First-principles data

## tetragonal In2 Nb1 (space group P4/nmm)
r2SCAN results
V/N: 22.6 Å3/atom